Formula	Space group	Functional	Remark	Result
SmCsGeSe$_{4}$	P2$_{1}$2$_{1}$2$_{1}$, #19	r²SCAN+rVV10	-	elastic constant C$_{11}$ 45.3 GPa; elastic constant C$_{12}$ 14.3 GPa; elastic constant C$_{13}$ 8.8 GPa; elastic constant C$_{22}$ 62.7 GPa; elastic constant C$_{23}$ 9.2 GPa; elastic constant C$_{33}$ 41.4 GPa
In$_{2}$NiSr$_{2}$	C2/m, #12	DFT (r2SCAN)	-	elastic constant C$_{11}$ 51.8 GPa; elastic constant C$_{12}$ 28.3 GPa; elastic constant C$_{13}$ 23.4 GPa; elastic constant C$_{22}$ 52.6 GPa; elastic constant C$_{23}$ 34.1 GPa; elastic constant C$_{33}$ 74.2 GPa
Cs2K3CuAs2	P63/mmc	r²SCAN+rVV10	elastically unstable	elastic constant C$_{11}$ 31.0 GPa; elastic constant C$_{12}$ 14.9 GPa; elastic constant C$_{13}$ 8.0 GPa; elastic constant C$_{33}$ 38.6 GPa; elastic constant C$_{44}$ -2.3 GPa
V$_{4}$MgCu$_{3}$O$_{14}$	P1, #1	DFT (r2SCAN)	-	elastic constant C$_{45}$ -10.6 GPa; elastic constant C$_{46}$ 1.5 GPa; elastic constant C$_{56}$ 3.4 GPa
VCr$_{2}$ZnO$_{6}$	P1, #1	r²SCAN+U	-	elastic constant C$_{11}$ 366 GPa; elastic constant C$_{12}$ 166 GPa; elastic constant C$_{13}$ 146 GPa; elastic constant C$_{22}$ 339 GPa; elastic constant C$_{23}$ 138 GPa; elastic constant C$_{33}$ 306 GPa
CrSn$_{2}$V$_{3}$P$_{6}$O$_{24}$	P1, #1	r²SCAN+U	-	elastic constant C$_{44}$ 48.5 GPa; elastic constant C$_{55}$ 59.5 GPa; elastic constant C$_{66}$ 54.5 GPa; elastic constant C$_{14}$ 3.6 GPa; elastic constant C$_{15}$ -1.1 GPa; elastic constant C$_{16}$ -1.6 GPa
C5H4CuN3O	Pnma	r²SCAN+rVV10	-	elastic constant C$_{44}$ 11.0 GPa; elastic constant C$_{55}$ 3.9 GPa; elastic constant C$_{66}$ 3.7 GPa
PdBi$_{14}$Br$_{16}$	P$\bar{1}$, #2	r²SCAN+rVV10	-	elastic constant C$_{11}$ 26.6 GPa; elastic constant C$_{12}$ 14.0 GPa; elastic constant C$_{13}$ 16.4 GPa; elastic constant C$_{22}$ 25.3 GPa; elastic constant C$_{23}$ 14.3 GPa; elastic constant C$_{33}$ 31.7 GPa
Na2MnRh2S6	C2/m	DFT (r2SCAN)	-	elastic constant C$_{44}$ 20.2 GPa; elastic constant C$_{55}$ 19.4 GPa; elastic constant C$_{66}$ 49.9 GPa; elastic constant C$_{15}$ -9.1 GPa; elastic constant C$_{25}$ 9.1 GPa; elastic constant C$_{35}$ -0.3 GPa
Ti$_{6}$CrS$_{12}$	C2/m, #12	DFT (r2SCAN)	-	elastic constant C$_{46}$ -9.9 GPa
AuNaO$_{2}$	Cmcm, #63	DFT (r2SCAN)	-	elastic constant C$_{11}$ 38.3 GPa; elastic constant C$_{12}$ 21.0 GPa; elastic constant C$_{13}$ 10.6 GPa; elastic constant C$_{22}$ 129 GPa; elastic constant C$_{23}$ 51.9 GPa; elastic constant C$_{33}$ 260 GPa
Ni$_{3}$Fe	P6$_{3}$/mmc, #194	DFT (r2SCAN)	-	elastic constant C$_{11}$ 358 GPa; elastic constant C$_{12}$ 156 GPa; elastic constant C$_{13}$ 121 GPa; elastic constant C$_{33}$ 395 GPa; elastic constant C$_{44}$ 80.2 GPa
IrRh$_{4}$Fe	Pmmm, #47	DFT (r2SCAN)	-	elastic constant C$_{11}$ 474 GPa; elastic constant C$_{12}$ 201 GPa; elastic constant C$_{13}$ 123 GPa; elastic constant C$_{22}$ 400 GPa; elastic constant C$_{23}$ 208 GPa; elastic constant C$_{33}$ 456 GPa
ordered Ba$_{0.5}$Ca$_{2.5}$Ag	Immm, #71	DFT (r2SCAN)	-	elastic constant C$_{44}$ 9.2 GPa; elastic constant C$_{55}$ 8.8 GPa; elastic constant C$_{66}$ 12.0 GPa
LaTi(PO4)2	C2	r²SCAN+U	-	elastic constant C$_{44}$ 78.5 GPa; elastic constant C$_{55}$ 47.6 GPa; elastic constant C$_{66}$ 40.4 GPa; elastic constant C$_{15}$ -12.5 GPa; elastic constant C$_{25}$ -11.5 GPa; elastic constant C$_{35}$ 0.5 GPa
Pt$_{3}$NiY$_{2}$Si$_{4}$	P$\bar{4}$m2, #115	DFT (r2SCAN)	-	elastic constant C$_{11}$ 239 GPa; elastic constant C$_{12}$ 93.9 GPa; elastic constant C$_{13}$ 142 GPa; elastic constant C$_{33}$ 235 GPa; elastic constant C$_{44}$ 72.0 GPa; elastic constant C$_{66}$ 35.5 GPa
Al$_{2}$Ga$_{9}$Ag	C2/m, #12	DFT (r2SCAN)	-	elastic constant C$_{44}$ 23.2 GPa; elastic constant C$_{55}$ 29.0 GPa; elastic constant C$_{66}$ 26.0 GPa; elastic constant C$_{15}$ 12.8 GPa; elastic constant C$_{25}$ 7.4 GPa; elastic constant C$_{35}$ 5.2 GPa
Y$_{3}$NdS$_{6}$	P2$_{1}$/m, #11	DFT (r2SCAN)	-	elastic constant C$_{44}$ 37.5 GPa; elastic constant C$_{55}$ 36.1 GPa; elastic constant C$_{66}$ 24.6 GPa; elastic constant C$_{15}$ 0.0 GPa; elastic constant C$_{25}$ -1.2 GPa; elastic constant C$_{35}$ -9.0 GPa
Sc3Co2Si4	C2/m	DFT (r2SCAN)	-	elastic constant C$_{11}$ 214 GPa; elastic constant C$_{12}$ 93.8 GPa; elastic constant C$_{13}$ 58.5 GPa; elastic constant C$_{22}$ 271 GPa; elastic constant C$_{23}$ 69.8 GPa; elastic constant C$_{33}$ 280 GPa
Bi2OS2	C2/m	r²SCAN+rVV10	-	elastic constant C$_{11}$ 57.1 GPa; elastic constant C$_{12}$ 7.1 GPa; elastic constant C$_{13}$ 17.5 GPa; elastic constant C$_{22}$ 87.6 GPa; elastic constant C$_{23}$ 32.7 GPa; elastic constant C$_{33}$ 56.3 GPa
Sr$_{3}$Ba$_{2}$As$_{4}$	P2$_{1}$/c, #14	r²SCAN+rVV10	-	elastic constant C$_{11}$ 65.2 GPa; elastic constant C$_{12}$ 19.3 GPa; elastic constant C$_{13}$ 28.1 GPa; elastic constant C$_{22}$ 77.3 GPa; elastic constant C$_{23}$ 27.2 GPa; elastic constant C$_{33}$ 79.8 GPa
Bi$_{3}$GdO$_{4}$Cl$_{4}$	Pmm2, #25	r²SCAN+rVV10	-	elastic constant C$_{11}$ 149 GPa; elastic constant C$_{12}$ 70.6 GPa; elastic constant C$_{13}$ 41.0 GPa; elastic constant C$_{22}$ 147 GPa; elastic constant C$_{23}$ 37.3 GPa; elastic constant C$_{33}$ 51.1 GPa
VS$_{3}$O$_{9}$	Cc, #9	r²SCAN+U	-	elastic constant C$_{11}$ 58.0 GPa; elastic constant C$_{12}$ 39.8 GPa; elastic constant C$_{13}$ 21.1 GPa; elastic constant C$_{22}$ 72.4 GPa; elastic constant C$_{23}$ 40.5 GPa; elastic constant C$_{33}$ 31.9 GPa
AuZrSb$_{2}$	Amm2, #38	DFT (r2SCAN)	elastically unstable	elastic constant C$_{11}$ 135 GPa; elastic constant C$_{12}$ 82.7 GPa; elastic constant C$_{13}$ 93.7 GPa; elastic constant C$_{22}$ 133 GPa; elastic constant C$_{23}$ 60.2 GPa; elastic constant C$_{33}$ 145 GPa
Sn$_{2}$Ta	Fddd, #70	DFT (r2SCAN)	-	elastic constant C$_{11}$ 171 GPa; elastic constant C$_{12}$ 83.7 GPa; elastic constant C$_{13}$ 67.0 GPa; elastic constant C$_{22}$ 198 GPa; elastic constant C$_{23}$ 69.9 GPa; elastic constant C$_{33}$ 197 GPa
Sn$_{4}$PtRhBa$_{2}$	Amm2, #38	DFT (r2SCAN)	-	elastic constant C$_{11}$ 95.6 GPa; elastic constant C$_{12}$ 65.6 GPa; elastic constant C$_{13}$ 35.0 GPa; elastic constant C$_{22}$ 112 GPa; elastic constant C$_{23}$ 38.1 GPa; elastic constant C$_{33}$ 72.6 GPa
CuK$_{2}$F$_{4}$	I4/mmm, #139	DFT (r2SCAN)	-	elastic constant C$_{11}$ 66.7 GPa; elastic constant C$_{12}$ 30.9 GPa; elastic constant C$_{13}$ 34.2 GPa; elastic constant C$_{33}$ 96.8 GPa; elastic constant C$_{44}$ 15.3 GPa; elastic constant C$_{66}$ 20.4 GPa
Pt$_{4}$Co	I4/m, #87	DFT (r2SCAN)	-	elastic constant C$_{16}$ -21.4 GPa
AlPt$_{2}$Ca$_{2}$	C2/c, #15	DFT (r2SCAN)	-	elastic constant C$_{46}$ 2.4 GPa
Sr3Ir	Cmcm	r²SCAN+rVV10	-	elastic constant C$_{44}$ 9.7 GPa; elastic constant C$_{55}$ 18.2 GPa; elastic constant C$_{66}$ 15.7 GPa
CaGa2S4	Fddd	DFT (r2SCAN)	-	elastic constant C$_{11}$ 124 GPa; elastic constant C$_{12}$ 22.8 GPa; elastic constant C$_{13}$ 23.6 GPa; elastic constant C$_{22}$ 93.5 GPa; elastic constant C$_{23}$ 24.5 GPa; elastic constant C$_{33}$ 70.4 GPa
Ca2AuGa3	Pmm2	DFT (r2SCAN)	-	elastic constant C$_{11}$ 49.2 GPa; elastic constant C$_{12}$ 40.9 GPa; elastic constant C$_{13}$ 34.1 GPa; elastic constant C$_{22}$ 131 GPa; elastic constant C$_{23}$ 42.7 GPa; elastic constant C$_{33}$ 147 GPa